DFT results

## Y6WO12 (space group R-3), -1% uniaxial strain along [0001]
hybrid DFT (HSE06) results
average transverse strain: 0.270 %